BPSG with an atomic ratio B:P:Si = 3:2:14 (modeled as Si28B6P4O75), reaction B-O + HBr → B-Br + H-O of one molecule with one B-O bond, one reaction site chosen for a low transition state: 1.38 Å bond, attacked B 3-fold coordinated by O, leaving O linked to 1 B and 1 Si at 127° from the bond
functional: PBE0-D3(BJ) on r2SCAN+rVV10 geometries
remark: not checked against measurements; the glass is a bond-switching model
pre-reactive complex energy relative to the separated reactants (free molecule and empty glass): -0.53 eV